DFT results

Co5Ni3Al18 [Cm], compare: mixture by PBEsol against the same mixture relaxed again → energy above the competing phase assemblage at the GGA-PBEsol level 2 meV per atom
Bi2TiO5 [Cmc21, orthorhombic], compare: mixture by PBEsol against the same mixture relaxed again → energy above the competing phase assemblage at the GGA-PBEsol level 18 meV per atom
Li2NiGa [F-43m, cubic], compare: mixture by PBEsol against the same mixture relaxed again → energy above the competing phase assemblage at the GGA-PBEsol level 7 meV per atom
TaGe2 [P6222], compare: mixture by PBEsol against the same mixture relaxed again → energy above the competing phase assemblage at the GGA-PBEsol level -91 meV per atom